Computed values

Q: What does HSE06 on r²SCAN geometries give for a Zn atom (bonded to 4 O; to 5 O without the defect; 2.93 Å from the defect) at an O vacancy (charge +2; the missing O was bonded to 2 In and 1 Ga; nearest metals Ga at 1.3 Å, In at 2.4 Å, In at 2.5 Å, Zn at 2.9 Å and In at 3.3 Å) in amorphous In-Ga-Zn oxide (In:Ga:Zn = 10:1:1) (remark: such values missed their lab check; a learned potential made the glass; includes a lasting rearrangement of the glass)?
A: The zinc-67 quadrupolar coupling C_Q is 15.9 MHz.

Task: estimate the r2SCAN result for a Zn atom (bonded to 4 O; 3.38 Å from the defect) at an O vacancy with two H 3.4 and 5.8 Å away (charge +2; as one H on metal and a hydroxyl; the missing O was bonded to 2 Ga and 1 Zn; the metals nearest to the vacant site are Ga at 1.7 Å, Ga at 2.0 Å, Zn at 2.2 Å, Ga at 3.3 Å and Zn at 3.4 Å) in a-Ga-Zn-O (cation ratio Ga:Zn = 2:1) (remark: such values missed their lab check; a learned potential made the glass; includes a lasting rearrangement of the glass).
Answer: zinc-67 quadrupolar coupling C_Q 14.7 MHz and ηQ 0.10

Q: What does LAK on r²SCAN geometries give for a Zn atom (bonded to 4 O; 3.41 Å from the defect) at an O vacancy holding two H (charge 0; as two H on metals; the missing O was bonded to 1 In and 3 Zn; nearest metals Zn at 1.8 Å, In at 1.8 Å, Zn at 2.2 Å, Zn at 2.7 Å and In at 3.2 Å) in a-In-Zn-O (cation ratio In:Zn = 1:2) (remark: such values missed their lab check; a learned potential made the glass)?
A: The zinc-67 quadrupolar coupling C_Q is 15.7 MHz.

Task: estimate the HSE06 on r²SCAN geometries result for a Zn atom (neighbours O at 1.92, 2.12 and 2.13 Å; H at 1.72 Å; nearest metal Zn at 2.97 Å; 1.72 Å from the defect) at an O vacancy with one H 4.3 Å away (charge -1; as H on metal; the missing O was bonded to 2 In and 2 Zn; the metals nearest to the vacant site are In at 1.7 Å, Zn at 1.9 Å, Zn at 2.0 Å, Zn at 2.6 Å and Zn at 3.3 Å) in amorphous In-Ga-Zn-O (In:Ga:Zn = 1:1:2) (remark: such values missed their lab check; a learned potential made the glass; it may ionize in a larger cell; metals trap two of the electrons, and in HSE06 such forms are almost never as stable as charge +1; includes a lasting rearrangement of the glass).
Answer: zinc-67 quadrupolar coupling C_Q -24.3 MHz and ηQ 0.25

Task: estimate the LAK on r²SCAN geometries result for a Zn atom (bonded to 4 O at 1.87 to 2.23 Å) in amorphous In-Ga-Zn-O (In:Ga:Zn = 2:1:2) (quenched, defect-free, sample ID 5) (remark: such values missed their lab check; a learned potential made the glass).
Answer: zinc-67 quadrupolar coupling C_Q 32.0 MHz

Task: estimate the HSE06 on r²SCAN geometries result for a Zn atom (bonded to 4 O; 2.59 Å from the defect) at an O vacancy with one H 4.1 Å away (charge -1; as H on metal; the missing O was bonded to 1 In and 3 Zn; the metals nearest to the vacant site are In at 1.4 Å, Zn at 1.8 Å, Zn at 2.1 Å, Zn at 2.7 Å and Zn at 3.3 Å) in amorphous In-Zn oxide (In:Zn = 1:3) (remark: such values missed their lab check; a learned potential made the glass; it may ionize in a larger cell; metals trap two of the electrons, and in HSE06 such forms are almost never as stable as charge +1; the sign means little, as η is near 1).
Answer: zinc-67 quadrupolar coupling C_Q -23.8 MHz

Q: What does r²SCAN with semicore states give for a Zn atom (bonded to 4 O at 1.92 to 2.14 Å) in a-Ga-Zn-O (cation ratio Ga:Zn = 1:1) (quenched, defect-free, sample ID 4) (remark: such values missed their lab check; a learned potential made the glass)?
A: The zinc-67 quadrupolar coupling C_Q is 32.5 MHz.

Task: estimate the HSE06 on r²SCAN geometries result for a Zn atom (bonded to 4 O; 3.70 Å from the defect) at an O vacancy (charge 0; the missing O was bonded to 2 Ga and 2 Zn; nearest metals Ga at 1.5 Å, Ga at 1.6 Å, Zn at 2.5 Å, Zn at 2.8 Å and Zn at 3.3 Å) in amorphous In-Ga-Zn oxide (In:Ga:Zn = 1:1:4) (remark: such values missed their lab check; a learned potential made the glass; includes a lasting rearrangement of the glass).
Answer: zinc-67 quadrupolar coupling C_Q 14.7 MHz

Q: What does LAK on r²SCAN geometries give for a Zn atom (bonded to 4 O at 1.94 to 2.00 Å) (the highest in coupling of 3 such) in a-Ga-Zn-O (cation ratio Ga:Zn = 1:5) (quenched, defect-free, sample ID 7) (remark: such values missed their lab check; a learned potential made the glass)?
A: The zinc-67 quadrupolar coupling C_Q is 10.3 MHz.

Q: What does HSE06 on r²SCAN geometries give for a Zn atom (bonded to 4 O; 3.84 Å from the defect) at an O vacancy holding one H (charge -1; as H on metal; the missing O was bonded to 1 Ga and 3 Zn; nearest metals Zn at 1.8 Å, Zn at 1.9 Å, Zn at 1.9 Å, Ga at 2.3 Å and Zn at 3.2 Å) in a-Ga-Zn-O (cation ratio Ga:Zn = 1:2) (remark: such values missed their lab check; a learned potential made the glass; metals trap two of the electrons, and in HSE06 such forms are almost never as stable as charge +1)?
A: The zinc-67 quadrupolar coupling C_Q is -17.1 MHz.

Task: estimate the r2SCAN result for a Zn atom (bonded to 4 O; 3.59 Å from the defect) (the lower in coupling of 2 such) at an O vacancy (charge +2; the missing O was bonded to 1 In and 3 Zn; nearest metals Zn at 2.4 Å, Zn at 2.5 Å, Zn at 2.7 Å, Zn at 3.1 Å and In at 3.1 Å) in a-In-Zn-O (cation ratio In:Zn = 1:5) (remark: such values missed their lab check; a learned potential made the glass; includes a lasting rearrangement of the glass).
Answer: zinc-67 quadrupolar coupling C_Q 13.3 MHz and ηQ 0.75

Task: estimate the LAK on r²SCAN geometries result for a Zn atom (bonded to 4 O; 3.42 Å from the defect) at an O vacancy with one H 4.3 Å away (charge +1; as H on metal; the missing O was bonded to 3 Ga and 1 Zn; the metals nearest to the vacant site are Ga at 2.1 Å, Zn at 2.2 Å, Ga at 2.4 Å, Ga at 2.5 Å and Ga at 3.1 Å) in amorphous InGaZnO4 of low density (5.53 g/cm³) (remark: such values missed their lab check; a learned potential made the glass; the structure isn't a minimum in HSE06).
Answer: zinc-67 quadrupolar coupling C_Q -26.7 MHz

Task: estimate the r2SCAN result for a Zn atom (bonded to 4 O; 3.53 Å from the defect) at an O vacancy holding two H (charge 0; as two H on metals; the missing O was bonded to 4 In; nearest metals In at 2.2 Å, In at 2.3 Å, In at 2.4 Å, In at 2.8 Å and Zn at 3.0 Å) in amorphous In-Ga-Zn-O (In:Ga:Zn = 2:1:3) (remark: such values missed their lab check; a learned potential made the glass).
Answer: zinc-67 quadrupolar coupling C_Q 10.2 MHz and ηQ 0.66

Task: estimate the HSE06 on r²SCAN geometries result for a Zn atom (neighbours O at 1.92, 2.00, 2.04 and 2.12 Å; nearest metal Ga at 3.08 Å; 2.84 Å from the defect) at interstitial H (charge +1; as a hydroxyl; nearest metals Ga at 2.3 Å, Zn at 2.4 Å, Zn at 2.8 Å, Ga at 3.0 Å and Ga at 3.3 Å) in a-Ga-Zn-O (cation ratio Ga:Zn = 5:1) (remark: such values missed their lab check; a learned potential made the glass).
Answer: zinc-67 quadrupolar coupling C_Q -26.4 MHz and ηQ 0.71

Q: What does r2SCAN give for a Zn atom (bonded to 4 O; 3.92 Å from the defect) at an O vacancy holding one H (charge -1; as H on metal; the missing O was bonded to 3 In and 1 Zn; nearest metals Zn at 1.7 Å, In at 1.9 Å, In at 2.7 Å, Zn at 3.1 Å and In at 3.2 Å) in amorphous In-Ga-Zn-O (In:Ga:Zn = 5:1:6) (remark: such values missed their lab check; a learned potential made the glass; metals trap two of the electrons, and in HSE06 such forms are almost never as stable as charge +1; the sign means little, as η is near 1)?
A: The zinc-67 quadrupolar coupling C_Q is -12.5 MHz and the ηQ is 0.92.

Q: What does LAK on r²SCAN geometries give for a Zn atom (bonded to 4 O; 3.26 Å from the defect) at an O vacancy holding two H (charge 0; as two H on metals; the missing O was bonded to 3 In; nearest metals In at 1.9 Å, In at 2.3 Å, In at 2.4 Å, Zn at 3.2 Å and Zn at 3.3 Å) in a-In-Zn-O (cation ratio In:Zn = 1:1) (remark: such values missed their lab check; a learned potential made the glass; includes a lasting rearrangement of the glass)?
A: The zinc-67 quadrupolar coupling C_Q is 21.7 MHz.